r2SCAN-D4//ωB97X-D3(BJ) run on reaction HfI2(g) → HfI(g) + I(g) (remark: not checked against measurements; includes a large, rough spin-orbit shift) finished: bond dissociation energy at 0 K = 3.96 eV
rev-vdW-DF2 run on (CH3)3CNH2 adsorbed on the Mo/N-terminated (001) surface of β-Mo2N finished: zero-point energy change on adsorption = 0.04 eV, net Bader charge on the adsorbate = 0.01 e, work function change on adsorption (one adsorbate per 1.08 nm²) = -0.97 eV, highest harmonic wavenumber of the adsorbate = 3345 cm-1
optB88-vdW//r2SCAN+rVV10 run on unpassivated (010)-oriented NiSi (Pnma axes, with b the smallest lattice constant), MoCl5 adsorbed, 1.13 nm² of surface per supercell (remark: not checked against measurements; the slab has a lower form) finished: molecular adsorption energy (negative if bound) = -3.85 eV
r²SCAN run on hexagonal GaN in P63mc, #186, Y substituting for Ga at the I2 intrinsic stacking fault on (0001), net charge 0 e finished: Bader charge of Y (on the site nearest the fault plane) = 1.98 e, distance from Y to its nearest atom (on the site nearest the fault plane) = 2.175 Å, Bader charge of Y (far from the fault) = 2.00 e, distance from Y to its nearest atom (far from the fault) = 2.178 Å, relaxation volume (far from the fault) = 11.5 Å³
r²SCAN run on α-quartz SiO2 in P3221, #154, substitutional Te on the O site, total magnetic moment 2 μB for q = +2 and 1 μB for q = +1, metastable configuration at q = +1 (remark: one vibration describes it poorly; such values missed their lab check) finished: effective phonon energy (charge +2, along the +2/+1 configuration coordinate) = 50 meV, Huang Rhys factor (charge +1, from the geometry of charge +2) = 38, effective phonon energy (charge +1, along the +2/+1 configuration coordinate) = 35 meV
r2SCAN+rVV10 run on Ruddlesden-Popper Sr2TiO4 with 2 Pb for Sr in 4 formula units, lowest arrangement found, stress-free, space group P-1 (remark: not checked against measurements) finished: effective coordination number of Pb = 5.7, largest displacement of Pb from its ideal site = 0.20 Å, mean bond length of Ti = 1.953 Å, shortest bond of Ti = 1.867 Å, effective coordination number of Ti = 5.8, largest displacement of Ti from its ideal site = 0.08 Å
PBEsol ΔSCF on HSE06 geometries run on nitrided SiO2 on 4H-SiC(11-20), N atom (bonded to 3 Si at 1.73 to 1.88 Å; 1.9 Å from the defect's centre; 0.9 Å into the 4H-SiC from the interface) at a Si dangling bond (backed by two C and one N) (charge -1; 0.4 Å into the 4H-SiC from the interface) in a stack (remark: atoms' shifts narrowly missed their lab check; one small model of the interface) finished: core-level N 1s binding-energy shift (relative to the same atom without the defect) = -1.12 eV, initial-state part of the N 1s shift (relative to the same atom without the defect) = -0.98 eV, final-state (screening) part of the N 1s shift (relative to the same atom without the defect) = -0.14 eV
r2SCAN on HSE06 geometries run on corundum (Al2O3), substitutional Fe on the Al site, charge +1, spin 1, about C1 symmetry, nucleus: O with 1 Fe at 1.87 Å and 3 Al at 1.88 to 2.03 Å, 1.87 Å from the atom with the most spin, the lower in isotropic coupling's size of 2 such (remark: in a test radical the isotropic part was over 25% off the all-electron value) finished: isotropic ¹⁷O hyperfine coupling a = -2.89 MHz, axial ¹⁷O hyperfine coupling b (A∥ = a + 2b) = 3.69 MHz
HSE06-D3(BJ)//r2SCAN+rVV10 run on otherwise clean GaAs(001)-c(4×4)α, reaction CH3* → CH3(g) (desorption of a radical) at a surface Ga atom, a neighbouring As bears nothing, the dimer is the middle one of its block, 1.28 nm² cell (remark: not checked against measurements; its electronic state is in doubt) finished: desorption energy = 1.78 eV
r2SCAN ΔSCF on r2SCAN+rVV10 geometries run on β-Si3N4(0001) slab terminated by 6.0 NH2 and 6.0 NH per square nanometer of surface, surface Si atom (bonded to 3 N, and to O of the adsorbate; 1.5 Å below the adsorbate-free surface's top heavy atom) beside reacted W(CO)6 (turned into C6H2NO6W (with NH2 from the slab, on Si)), coverage 0.67 × 10¹⁴ cm⁻² (remark: its lab check passed, but had no case like this; other products may be lower) finished: core-level Si 2p3/2 binding energy (from the vacuum level of the adsorbate-free surface, calibrated to one measured line) = 105.35 eV, core-level Si 2p3/2 binding-energy shift (relative to the substrate's own line) = 0.68 eV, initial-state part of the Si 2p3/2 shift (relative to the substrate's own line) = 0.58 eV, final-state (screening) part of the Si 2p3/2 shift (relative to the substrate's own line) = 0.10 eV
rev-vdW-DF2 run on the reaction RuO3* → RuO2* + O* on Ru(0001) precovered with 3.9 C per nm², 1.02 nm² cell (remark: this method missed its lab check on clean surfaces' barriers; the layer rearranges into a higher form than its reference, and a lower one may exist; the search may have missed a lower arrangement of the layer) finished: reverse activation barrier from the separately adsorbed products = 0.81 eV
HSE06 on r2SCAN+rVV10 geometries run on layered hexagonal (held flat) AlN with Be on 12.5% of the cation sites and compensating vacancies on 4.17% of the N sites, stress-free, one quasi-random Al42Be6N46 cell (remark: not checked against measurements) finished: highest filled level relative to the wurtzite phase's (aligned at the anions) = 0.98 eV, lowest empty level relative to the wurtzite phase's (aligned at the anions) = -0.04 eV
LC-ωPBE-D3(BJ)/SMD//B3LYP-D4 run on the aqueous cleavage of the Si-O bond of Si(OSiH3)(OH)2-OSiH3 (a cluster model of SiO2) by HF, 4 further explicit waters, etchant at 1 mol/L, associative path (remark: this method missed its lab check) finished: Gibbs energy barrier at 25 °C (largest rise from the reactants or any minimum reached first) = 64.1 kJ/mol, log10 of the Eyring rate per bond in s⁻¹ (25 °C, 1 mol/L of etchant) = 1.6
r2SCAN-D4//ωB97X-D3(BJ) run on gas-phase dissociative electron attachment e⁻ + PH2(OSiMe3) → PH2⁻ + OSiMe3 (remark: not checked against measurements) finished: thermochemical threshold energy at 0 K = 2.54 eV
r2SCAN+rVV10 run on Mg-doped antipolar orthorhombic Pbca ZrO2 with 3.12% Mg on the cation sites and 1.56% charge-compensating O vacancies on the O sites, coherent with the (111) plane of the polar phase at -2% biaxial strain, in its own most stable orientation, one SQS supercell (Zr31MgO63) finished: mean Bader charge of Mg = 1.76 e, mean Bader charge of Zr = 2.68 e, mean Bader charge of O = -1.35 e
ωB97X-D3(BJ) run on gaseous Ni(acac)2⁺, doublet, cation of: bis(acetylacetonato)nickel (remark: a ground state's spin is unsure) finished: shortest Ni-O distance (center to ligand) = 1.812 Å, longest Ni-O distance (center to ligand) = 1.926 Å, smallest O-Ni-O angle = 86 degrees, largest O-Ni-O angle = 177 degrees
HSE06 ΔSCF on r2SCAN+rVV10 geometries run on bare rutile-phase SnO2 (110) substrate, surface O atom (bonded to 2 Sn, and to Mo of the adsorbate; level with the adsorbate-free surface's top heavy atom) beside the adsorbed product of the step MoO2Cl2 → MoO2Cl* + Cl*, coverage 0.78 × 10¹⁴ cm⁻² (remark: its lab check passed, but had no case like this; the product may have lower forms) finished: core-level O 1s binding energy (from the vacuum level of the adsorbate-free surface, calibrated to one measured line) = 536.81 eV, core-level O 1s binding-energy shift (relative to the substrate's own line) = -0.20 eV
RPBE-D3//r2SCAN+rVV10 run on CO on an initially clean (100) surface of Si0.5Ge0.5 with tilted (buckled) dimers in a p(2×2) arrangement, non-dissociative adsorption, θ = 0.82 nm⁻² (remark: the same calculation in r2SCAN+rVV10 missed its lab check; one random arrangement of the alloy) finished: adsorption energy (negative if bound) = -0.90 eV
r2SCAN+rVV10 run on Ta_2 cluster on 1L-WSe2, most stable three-dimensional or standing geometry (remark: the heaped form may be barely stable, or a saddle) finished: shortest Ta-Ta distance within the cluster = 2.20 Å, shortest distance to a surface Se atom = 2.67 Å, net Bader charge on the cluster = 0.42 e, net Hirshfeld spin moment on the cluster = 0.3 μB, adhesion energy against the free cluster frozen in this shape (positive if bound) = 1.46 eV
ωB97M(2)//PBE0-D3(BJ) run on gas-phase reaction Nb(OEt)5 + NH3 → Nb(NH2)(OEt)4 + EtOH (remark: not checked against measurements) finished: reaction enthalpy at 298 K = 53.3 kJ/mol
ωB97X-D3(BJ) run on gaseous CuCp(OH)⁺, triplet, cation of: (cyclopentadienyl)(hydroxo)copper finished: Hirshfeld charge on the Cu atom = 0.65 e, Hirshfeld charge on the cyclopentadienyl ligand = 0.47 e, Hirshfeld charge on the hydroxo ligand = -0.12 e, Hirshfeld spin population on the Cu atom = 0.56, Hirshfeld spin population on the cyclopentadienyl ligand = 0.98, Hirshfeld spin population on the hydroxo ligand = 0.46
HISS + one-dimensional multiphonon theory with HSE06 coupling run on monoclinic InGaZnO4 in P2/m, #10, substitutional Re on the Ga site, cation-ordered cell, M = 1 μB at charge +3, M = 2 μB at charge +2 (remark: other routes probably dominate; depends on where the coupling is taken; such values missed their lab check badly, and real capture can be far faster) finished: direct multiphonon capture cross-section at 300 K (electron capture at charge +3) = 7.5e-21 cm²
r2SCAN on r2SCAN+rVV10 geometries run on hydroxylated wurtzite ZnO(0001), with 5.6 bridging OH per nm², surface O atom (bonded to 4 Zn; 1.7 Å below the surface's top heavy atom; one of 6 alike) (remark: the slab has an unscreened polarization field) finished: Bader charge of O (ground state) = -1.25 e, Bader charge of O (with the core hole, counting its charge) = -0.81 e
scalar-relativistic ωB97M-V run on free pair of neutral boron and argon atoms, lowest-lying state found, measured from the free-atom dissociation limit (remark: not checked against measurements) finished: interaction energy (1.3 Å apart) = 7.890 eV, interaction energy (1.4 Å apart) = 5.422 eV, interaction energy (1.5 Å apart) = 3.860 eV, interaction energy (1.6 Å apart) = 2.835 eV, interaction energy (1.8 Å apart) = 1.615 eV, interaction energy (2 Å apart) = 0.931 eV